Computed values

| compound | case | theory | remark | result |
|---|---|---|---|---|
| amorphous phase of In-Ga-Zn-O with 3:1:2 cation stoichiometry | O atom (bonded to 1 In and 3 Zn at 2.01 to 2.11 Å), defect-free, quenched sample 6 | HSE06 on r²SCAN geometries | such values missed their lab check; a learned potential made the glass | quadrupole coupling C_Q of ¹⁷O -2.15 MHz |
| chlorinated monoclinic HfO2(-111), with 9.2 Cl per nm² | reaction Hf(N2H4)* + 4 Cl* → Hf vacancy + HfCl4(N2H4)(g) at a top Hf atom (originally bonded to 4 O and 3 Cl), 1.31 nm² cell | rev-vdW-DF2//r²SCAN+rVV10 | not checked against measurements; includes the strain of a crowded layer; may include a rearrangement of the surface | desorption energy of the etch product 1.97 eV |